the aqueous cleavage of the Si-Si bond of Si(SiH3)2F-SiH3 (a cluster model of silicon) by NH2O⁻, 3 further explicit waters, etchant at 1 mol/L, associative path
functional: ωB97M-V/C-PCM//B3LYP-D4
remark: this method missed its lab check
free energy of intermediate 1 (adduct) at 25 °C with respect to the separated reactants: -27.8 kJ mol⁻¹
ΔG(separated reactants → transition state 2) for forming the Si–O bond at 25 °C: 0.7 kJ mol⁻¹
relative free energy at 25 °C of the adduct formed as the second intermediate, with the sum of the isolated reactants set to zero: -15.4 kJ mol⁻¹
G(TS3) − G(separated reactants), Si–Si breaks, 25 °C: 14.1 kJ mol⁻¹
Gibbs free energy of intermediate 3 (bond cleaved, new group on the central atom) relative to the separated reactants at 25 °C: -20.4 kJ mol⁻¹
fourth transition-state free energy with respect to infinitely separated reactants (hydrogen transfer, 25 °C): -10.8 kJ mol⁻¹

the aqueous cleavage of the Hf-N bond of Hf(NH2)3-NHHf(NH2)3 (a cluster model of a nitrogen-rich nitride of Hf) by F⁻, 3 further explicit waters, etchant at 1 mol/L, a path on which the metal first binds the new group
functional: ωB97M-V/C-PCM//B3LYP-D4
remark: this method missed its lab check; includes the metal's uptake of water; the metal may hold too few waters; forms with a further bridge, which can be much lower, were left out
relative free energy ΔG of IM1 at 25 °C (bond still intact, new ligand other than water at the metal centre, separated reactants taken as zero): -318.7 kJ mol⁻¹
Gibbs free energy of the second transition state (H transfer) relative to the separated reactants at 25 °C: -272.5 kJ mol⁻¹
Gibbs free energy change at 25 °C from the separated reactants to the second intermediate, with the bond intact and a new non-water ligand on the metal center: -298.1 kJ mol⁻¹
ΔG(separated reactants → Hf-N cleavage TS3) at 25 °C: -250.7 kJ mol⁻¹

aqueous SiF3-OPO(OH)2 + H3O⁺ reaction (acid hydrolysis of the Si–O bond, cluster model of phosphosilicate glass), 3 additional explicit water molecules, 1 M etchant, associative mechanism
functional: ωB97M-V/SMD//B3LYP-D4
remark: this method missed its lab check; probably too high, as the hydronium must stay beside the bond
free energy of intermediate 1 (adduct) at 25 °C with respect to the separated reactants: 6.5 kJ mol⁻¹

the aqueous cleavage of the Si-N bond of Si(NH2)3-NH2 (a cluster model of silicon nitride) by H3PO4 with H3O⁺, 3 further explicit waters, etchant at 1 mol/L, its parts already together, associative path
functional: PBE0-D3(BJ)/SMD//B3LYP-D4
remark: this method missed its lab check
free energy of intermediate 1 (adduct) at 25 °C with respect to the separated reactants: -69.4 kJ mol⁻¹
relative free energy at 25 °C of the adduct formed as the second intermediate, with the sum of the isolated reactants set to zero: -71.8 kJ mol⁻¹
TS2 free energy vs. free reactants (4 H transfers, 25 °C): -58.5 kJ mol⁻¹

aqueous cleavage of the B-N bond of B(OH)2-NHBH2 (a cluster model of boron nitride) by water, microsolvated by 3 additional waters, in pure water, associative channel
functional: r2SCAN-D4/SMD//B3LYP-D4
remark: this method missed its lab check; a structure keeps a stray imaginary mode
free energy of intermediate 1 (adduct) at 25 °C with respect to the separated reactants: 39.7 kJ mol⁻¹

Si-Ge bond breaking by HF(aq) in SiGe modeled as a SiH(GeH3)F-GeH3 cluster, 3 additional explicit water molecules, 1 M etchant, associative mechanism
functional: ωB97M-V/SMD//B3LYP-D4
remark: this method missed its lab check
free energy of intermediate 1 (adduct) at 25 °C with respect to the separated reactants: 29.0 kJ mol⁻¹

cleavage of the Ga–N bond by aqueous HF2⁻ in the Ga(OH)2(H2O)-NHGa(OH)2(H2O) cluster model of GaN, 3 extra explicit H2O, [etchant] = 1 M, incoming ligand coordinates to the metal first
functional: ωB97M-V/SMD//B3LYP-D4
remark: this method missed its lab check; includes the metal's uptake of water; the metal may hold too few waters; forms with a further bridge, which can be much lower, were left out
relative free energy ΔG of IM1 at 25 °C (bond still intact, new ligand other than water at the metal centre, separated reactants taken as zero): -22.6 kJ mol⁻¹
G(TS2) − G(separated reactants) at 25 °C (TS2: Ga–F formation + 2 H transfers): -11.2 kJ mol⁻¹
ΔG(separated reactants → Ga-N cleavage TS3) at 25 °C: 14.3 kJ mol⁻¹

Al–O bond-breaking step in the wet etching of Al2O3 (modeled by the Al(OH)2(H2O)-OAl(OH)2(H2O) cluster) by aqueous HO2⁻ with retention of the etchant's O–O bond, 3 extra explicit H2O, [etchant] = 1 M, incoming ligand coordinates to the metal first
functional: PBE0-D3(BJ)/SMD//B3LYP-D4
remark: this method missed its lab check; includes the metal's uptake of water; the metal may hold too few waters; forms with a further bridge, which can be much lower, were left out
relative free energy ΔG of IM1 at 25 °C (bond still intact, new ligand other than water at the metal centre, separated reactants taken as zero): -33.8 kJ mol⁻¹